DFT results

According to r²SCAN, a (010) slab of InZn₂Zr₂ in Cmmm has a surface formation energy of 1.63 J/m².
At the r²SCAN level, a (01-12) slab of Al₃CuHf₂ in R-3m shows a surface formation energy of 2.07 J/m².